Ta(NtBu)(NMe2)3 adsorbed on hydroxylated α-Al2O3(0001), with 15.3 bridging OH per nm², adsorbed as the whole molecule, 0.73 per square nanometre; rev-vdW-DF2//r²SCAN+rVV10 (remark: not checked against measurements); E_ads (negative for stable adsorption): -0.89 eV
acetic acid adsorbed on bare TiN(100), coverage 0.86 per nm², intact; vdW-DF2 (remark: the same calculation in r2SCAN+rVV10 missed its lab check); E_ads (negative for stable adsorption): -0.92 eV
cyclic adsorbate cyclo[CH2CH2CH2CH2CH2CH2] on a Ru(0001) slab; RPBE//rev-vdW-DF2 (remark: the same calculation in rev-vdW-DF2 missed its lab check); adsorption energy (negative values indicate binding): 0.42 eV; ΔE_form (ref. CH4(g) and H2(g)): 5.13 eV
H2O adsorbed on hydroxylated monoclinic HfO2(-111), with 2.3 terminal OH, 2.3 bridging OH and 2.3 H2O per nm², coverage 0.76 per nm², intact; RPA+rSE@PBEsol//r²SCAN+rVV10 (remark: not checked against measurements); E_ads (negative for stable adsorption): -1.01 eV
atomic Cl adsorbed on bare β-Si3N4(10-10), coverage 0.76 per nm²; RPBE-D3//r²SCAN+rVV10 (remark: not checked against measurements); E_ads (negative for stable adsorption): -4.61 eV; binding energy relative to ½ Cl2 (negative = more stable than ½ Cl2): -3.31 eV
H2* on Cl-precovered Rh(111), 4.0 Cl nm⁻², in-plane cell area 1.01 nm²; optB88-vdW//rev-vdW-DF2 (remark: the same calculation in rev-vdW-DF2 missed its lab check on clean surfaces); adsorption energy (negative values indicate binding): -0.25 eV
atomic H adsorbed on GaN(0001), with H on three in four of the top Ga atoms, coverage of 0.95 nm⁻²; HSE06-D3//r²SCAN+rVV10 (remark: not checked against measurements; the slab has an unscreened polarization field; at best metastable, as a reacted form is lower in r2SCAN+rVV10; a bond of the surface opens); E_ads (negative for stable adsorption): -0.94 eV; binding energy relative to ½ H2 (negative = more stable than ½ H2): 1.32 eV
pyridine adsorbed on Mo(110), with half a layer of O in threefold hollows (2×1), adsorbed as the whole molecule, 0.89 per square nanometre; r²SCAN+rVV10 (remark: not checked against measurements); E_ads (negative for stable adsorption): -1.30 eV
HF on rutile TiO2(110) with a fluorinated surface of 5.2 terminal and 5.2 bridging F per nm², adsorbed as the whole molecule, 0.87 per square nanometre; RPA+rSE@PBEsol//r²SCAN+rVV10 (remark: not checked against measurements; depends on the slab's thickness; the surface is metastable, as it has a lower form); E_ads (negative for stable adsorption): -0.28 eV
InMe3 adsorbed on Si(100)-(2×1), with one H on each dimer atom, adsorbed as the whole molecule, 0.85 per square nanometre; rev-vdW-DF2//r²SCAN+rVV10 (remark: not checked against measurements; at best metastable, as a reacted form is lower in r2SCAN+rVV10); E_ads (negative for stable adsorption): -0.46 eV
Si(nPr)Cl3 adsorbed on hydroxylated monoclinic ZrO2(-111), with 4.5 bridging OH per nm², adsorbed as the whole molecule, 0.75 per square nanometre; rev-vdW-DF2//r²SCAN+rVV10 (remark: not checked against measurements; partly dissociated, with a bond stretched by over 18%; at best metastable, as a reacted form is lower in r2SCAN+rVV10; a bond of the surface opens); E_ads (negative for stable adsorption): -1.64 eV
Sn(NMe2)4 adsorbed on bare Ir(111), coverage 0.98 per nm², intact; vdW-DF2 (remark: the same calculation in r2SCAN+rVV10 missed its lab check; partly dissociated, with a bond stretched by over 18%; at best metastable, as a reacted form is lower in r2SCAN+rVV10); E_ads (negative for stable adsorption): -2.81 eV